Simulation summary

Compound	Space group	Functional	Result
SrCa₂Pd₈Pt	R3̄m	r2SCAN meta-GGA	absorption of a small sphere in water (400 to 700 nm) 20 μm²/μm³; absorption of a small sphere in water (700 to 1350 nm) 4.9 μm²/μm³
Li2Ni3O6	P-1	r2SCAN+U	nearest neighbours (Ni–O) 1.87 Å; nearest neighbours (Li–O) 2.02 Å
K₄Ti₃S₁₄	C2/c	r2SCAN meta-GGA	elastic constant (C44) 8.8 GPa; elastic constant (C55) 20.5 GPa; elastic constant (C66) 5.5 GPa; elastic constant (C15) 14.0 GPa; elastic constant (C25) -0.6 GPa; elastic constant (C35) 7.3 GPa
Cs₃PbIn₃Br₈	R3̄m	r2SCAN+rVV10 shifted to the HSE06 gap	refractive index at 589 nm (across c) 1.99; refractive index at 589 nm (along c) 1.97